First-principles data

Calculations on rock-salt SnTe (Fm-3m) (+2% (110) biaxial strain) with PBEsol yield a ΔE vs. the undeformed cell of 6.478 meV/atom and a ⟨σ_∥⟩ (tension positive) of 1.703 GPa.

Calculations on PtNiAl2 (Pmn21) (+1.5% biaxial strain in the (100) plane, other dimensions held) with MACE-MPA-0 (machine-learned potential) yield a ΔE vs. the undeformed cell of 5.160 meV/atom and a ⟨σ_∥⟩ (tension positive) of 3.722 GPa.

With PET-OMat-S (machine-learned potential), we obtain for Fe₃TlTe₃ (P6₃/m) (+2% axial strain in the [0001] direction) a ΔE vs. the undeformed cell of 1.363 meV/atom and a σ_uniaxial (tensile > 0) of 0.925 GPa.

Calculations on perovskite MgCNi₃ (uniaxial ε_[001] = +1.6%, ε_⊥ = 0) with MACE-MPA-0 (machine-learned potential) yield a ΔE vs. the undeformed cell of 2.589 meV/atom and a σ_uniaxial (tensile > 0) of 4.546 GPa.

With r²SCAN, we obtain for HfN (P6₃/mmc) (-0.5% (0001) biaxial strain) (remark: doubtful: it includes the strain energy of another functional's geometry) a ΔE vs. the undeformed cell of 1.792 meV/atom.

With r²SCAN, we obtain for AlGaN2 (P3m1) (-3% biaxial strain in the (11-20) plane) a ΔE vs. the undeformed cell of 25.66 meV/atom and a ⟨σ_∥⟩ (tension positive) of -12.57 GPa.

Calculations on Ga₄Te₂SeS (P3m1) (-2.4% (0001) biaxial strain) with PET-MAD-S 1.6+D3(BJ) (machine-learned potential) yield a ΔE vs. the undeformed cell of 10.69 meV/atom and a ⟨σ_∥⟩ (tension positive) of -2.762 GPa.

With MACE-MPA-0 (machine-learned potential), we obtain for Mg₂CdZn₃O₆ (P3m1) (+2% (11-20) biaxial strain) a ΔE vs. the undeformed cell of 7.107 meV/atom and a ⟨σ_∥⟩ (tension positive) of 5.270 GPa.

With MACE-MPA-0 (machine-learned potential), we obtain for SrCaCo₂O₅ (Pmmm) (-2.4% (001) biaxial strain) a ΔE vs. the undeformed cell of 11.31 meV/atom and a ⟨σ_∥⟩ (tension positive) of -6.312 GPa.

Calculations on beta-Si3N4 (P63/m) (+4.5% uniaxial strain along [11-20]) with MACE-MPA-0+D3(BJ) (machine-learned potential) yield a ΔE vs. the undeformed cell of 21.82 meV/atom and a σ_uniaxial (tensile > 0) of 15.22 GPa.

Calculations on Sr₂HfZrO₆ (I4/m) (-3% (110) biaxial strain) with PBE yield a ΔE vs. the undeformed cell of 30.55 meV/atom and a ⟨σ_∥⟩ (tension positive) of -12.01 GPa.

Calculations on a 2D sheet of GeTe (biaxially strained in plane by +1%) with SevenNet-0 (machine-learned potential) yield a ΔE vs. the undeformed cell of 1.187 meV/atom and a mean normal membrane stress (tension positive) of 0.421 N/m.